Simulation summary

- BaMnP2O7 [P-1], neutral P-on-Mn antisite, 44-atom cell, from the pure elements: HSE06 ΔEf 4.75 eV
- La2Pd4Zn3In [P-4m2, no. 115], neutral La_{Pd} defect (site 2 of 3), supercell of 30 atoms: r2SCAN+SOC DOS near EF (about ±0.4 eV) 0.617 states/eV per atom
- ZnGa2SeTe3 [P1, no. 1]: PBEsol polycrystalline shear wave velocity 1.975 km s⁻¹, θD from elastic constants 214.6 K
- (11-20) CdAlAsSe surface [R3m, no. 160], 4.1 Å thick layer: HSE06 theoretical lowest direct bandgap 3.087 eV